Simulation summary

CoSi2 (Fm-3m), Li(Si), rich limits set by the pure elements or spontaneous vacancies, ignoring other compounds by optB86b-vdW on r²SCAN geometries (remark: not checked against measurements) => solution energy (Co-rich, Li from bulk Li) 0.65 eV, solution energy (Si-rich, Li from bulk Li) 1.32 eV
CuAl2 (I4/mcm), Ti(Al) by DFT (r2SCAN) (remark: not checked against measurements) => solution energy (against bulk Ti and bulk Al) -0.34 eV
BPSG with an atomic ratio B:P:Si = 3:2:14 (modeled as Si28B6P4O75), one H2O molecule, at one cell's lowest site, centred 2.32 Å from the nearest atom of the undisturbed glass, closest contact H to O 1.54 Å by r²SCAN on r²SCAN+rVV10 geometries (remark: not checked against measurements; the glass is a bond-switching model) => solution energy (from the free gas, negative if bound) -0.78 eV
CoSi (P213), O trapped at a vacancy of Co, O next to 2 Si and 1 Co, including the vacancy's formation, O taken from O2 gas, removed Co referred to the pure element by r²SCAN+rVV10 on rescaled r²SCAN geometries (remark: not checked against measurements) => solution energy (without zero-point energy) 0.72 eV, solution energy (with zero-point energy from r2SCAN) 0.76 eV
an extra Ni atom in amorphous Si3N4, charge -1, Fermi level at mid-gap, mean over cells' lowest sites by r²SCAN+rVV10 on r²SCAN geometries (remark: not checked against measurements; a learned potential made the glass; the guest binds to a flaw of the glass in some cells; charge or spin leaves the guest in some cells) => solution energy (against bulk Ni) 1.42 eV, solution energy (against a free Ni atom) -3.42 eV
RhSi (Pnma), N(i), most stable site, N next to 3 Si and 1 Rh, N taken from N2 gas by PBEsol on rescaled r²SCAN geometries (remark: not checked against measurements) => solution energy (without zero-point energy) 1.97 eV, solution energy (with zero-point energy from r2SCAN) 2.01 eV
an extra Cu atom in amorphous HfSiO4, charge +1, Fermi level at mid-gap, mean over cells' lowest sites by HSE06 on r²SCAN geometries (remark: not checked against measurements; a learned potential made the glass) => solution energy (against a free Cu atom) -2.89 eV
interstitial Mo in organosilicate glass (SiCOH), CH3/Si = 1/3, charge 0, mean over cells' lowest sites by PBEsol on r²SCAN geometries (remark: not checked against measurements; the glass is a bond-switching model) => solution energy (against bulk Mo) 5.88 eV, solution energy (against a free Mo atom) -1.24 eV